PBEsol run on C replacing N in the TiN(001)/m-ZrO2(010)/TiN(001) stack with 5.5 additional O per square nanometre, electrode surface layer at interface 1, local coordination 5×Ti, areal concentration 9.2×10¹³ cm⁻² (remark: one site in one model; not checked against measurements) finished: formation energy at the electrode's Fermi level (against graphite and N2 molecules) = 2.49 eV
r²SCAN+rVV10//rev-vdW-DF2 run on reaction BC* → B* + C* on Al/Co-terminated CoAl(110) (remark: not checked against measurements; the slab's lower magnetic state isn't used) finished: reaction energy (each species adsorbed separately) = -0.70 eV
ωB97M-V//r²SCAN+rVV10 run on NH3 on aminated m-HfO2(001) (3.8 bridging NH2 and 3.8 bridging OH per nm²), non-dissociative adsorption, θ = 0.95 nm⁻² (remark: not checked against measurements; the surface is metastable, as it has a lower form) finished: adsorption energy (negative if bound) = -0.97 eV
r²SCAN-D4//PBE0-D3(BJ) run on gas-phase reaction SiCl2(C2H4) → SiCl2 + C2H4 (remark: not checked against measurements) finished: bond dissociation enthalpy at 298 K = 119.3 kJ/mol
PBEsol run on Si-substituted Hf0.5Zr0.5O2 (monoclinic, P21/c) with a Si cation fraction of 6.25%, coherent with the (111) plane of the polar phase at -2% biaxial strain, in its own most stable orientation, one SQS supercell (Hf15Zr15Si2O64) (remark: not checked against measurements; the monoclinic phase is strongly distorted) finished: mean static permittivity (at fixed strain) = 22.5, static permittivity normal to the film (at fixed strain, with its long axis at about 55° to the film's normal, its twofold axis at about 55° to the film's normal and the normal within its acute angle) = 20.7, mean optical permittivity = 5.04, lowest principal static permittivity (at fixed strain) = 16.6, middle principal static permittivity (at fixed strain) = 22.1, highest principal static permittivity (at fixed strain) = 28.8
rev-vdW-DF2 run on transition state for diffusion of B into the Ru/Si-terminated CsCl-type RuSi(110) surface, 1.4 B atoms per nm², between the lowest-energy site up to 2.15 Å below the surface and the lowest-energy site 2.15–4.3 Å below it finished: largest displacement of a host atom = 0.85 Å, strain energy of the host lattice = 2.44 eV
r²SCAN run on amorphous InGaZnO4 of low density (5.24 g/cm³), O atom (bonded to 2 In and 1 Zn; 3.77 Å from the defect) at interstitial H (charge -1; as H on metal; nearest metals Ga at 1.5 Å, Ga at 2.8 Å, Zn at 3.0 Å, Ga at 3.1 Å and Zn at 3.7 Å) (remark: not checked against measurements; a learned potential made the glass; usually not the lowest form at this charge; without the cell's charged background, about 0.2 eV higher per unit of positive charge; with the core hole its sign may differ) finished: initial-state O 1s binding-energy shift (relative to its element's mean in the defect-free film) = -0.70 eV, initial-state O 1s binding-energy shift (relative to the same atom without the defect) = -0.08 eV
LDA run on (Zn, Si)-codoped w-AlN with Zn on 8.33% and Si on 8.33% of cation sites, (0001) film, in-plane biaxial strain 0%, a single quasi-random Al40Zn4Si4N48 configuration, best (lowest) unconstrained path found for reversing P in 48 f.u. (remark: not checked against measurements) finished: switching barrier = 91.2 meV per formula unit
r²SCAN+rVV10 run on zinc blende AlN with Ca on 25% of the cation sites and Si on 25% of the cation sites, stress-free, one quasi-random Al24Ca12Si12N48 cell finished: volume per cation site = 23.10 Å³
HSE06 run on beta-Si3N4 [P63/m], As atom occupying a Si lattice site, total spin moment of 1 μB in the 0 charge state and 0 μB in the -1 charge state, with a metastable structure in the 0 charge state (remark: it has rearranged away from the named sites; one charge is never the lowest (negative U); from an extrapolated curve; such barriers missed their lab check, and real ones can be far lower) finished: classical capture barrier from the configuration-coordinate curves (hole capture at charge -1) = 0.24 eV
r²SCAN + spin-orbit coupling + Boltzmann transport with a constant mean free path run on Nb3Au2 [I4/mmm], r2SCAN lattice parameters and atomic positions (remark: the same calculation in r2SCAN missed its lab check) finished: apparent carrier density from the size of the mean Hall coefficient at 295 K = 4.85 ×10²² cm⁻³, Hall mobility at 295 K per nm of mean free path = 1.03 cm²/(V s)
HSE06 (relaxed in HSE06) run on N on O's site in amorphous Ga-Zn oxide (Ga:Zn = 1:5), at an O site originally bonded to Zn at 1.88 Å, Zn at 1.90 Å, Ga at 1.98 Å (remark: a learned potential made the glass; not checked against measurements, and a related check on crystals missed; one site in one model; includes a lasting rearrangement of the glass) finished: transition level below conduction band (+1/0) = 0.47 eV, transition level below conduction band (0/-1) = 0.77 eV, transition level above valence band (+1/-1) = 1.97 eV, transition level above valence band (+1/0) = 2.12 eV, transition level above valence band (0/-1) = 1.82 eV
HSE06 on r²SCAN+rVV10 geometries run on a 5-layer stack of BN in Ab Bc Ab Ba Ab stacking, sites lettered from the bottom, anions in capitals (remark: not checked against measurements) finished: conduction band minimum relative to the vacuum above (at M) = -1.001 eV, share of the conduction band minimum on layer 1 from the bottom = 2 %, share of the conduction band minimum on layer 2 from the bottom = 23 %, share of the conduction band minimum on layer 3 from the bottom = 33 %, share of the conduction band minimum on layer 4 from the bottom = 32 %, share of the conduction band minimum on layer 5 from the bottom = 10 %
r²SCAN-D4//ωB97X-D3(BJ) run on reactant complex of the gas-phase ligand exchange MoO2Cl2 + Al(N(CH3)2)3 → MoO2(N(CH3)2)Cl + Al(N(CH3)2)2Cl, calculated as a singlet (remark: not checked against measurements) finished: enthalpy at 298 K relative to the separated reactants = -137.7 kJ/mol
HSE06 on r²SCAN geometries run on a-InGaZnO (In:Ga:Zn = 1:3:2), O atom (bonded to 2 In and 1 Ga; 2.78 Å from the defect) at interstitial H (charge +1; as a hydroxyl; nearest metals Ga at 2.4 Å, Ga at 2.5 Å, Ga at 2.5 Å, Ga at 2.7 Å and In at 3.2 Å) (remark: such values missed their lab check; a learned potential made the glass) finished: quadrupole coupling C_Q of ¹⁷O = 4.17 MHz
harmonic transition-state theory on r²SCAN+rVV10//rev-vdW-DF2 run on Mo(C6H6)(CO)* fragmentation step giving Mo(C6H6)* + CO* on an Mo(110) slab (remark: the same calculation in rev-vdW-DF2 missed its lab check on barriers; close to its periodic image, so may depend on the cell's size; an earlier saddle may be higher) finished: log10 of the forward rate constant in s⁻¹ (200 °C) = 5.8, log10 of the forward rate constant in s⁻¹ (300 °C) = 7.1, log10 of the forward rate constant in s⁻¹ (400 °C) = 8.1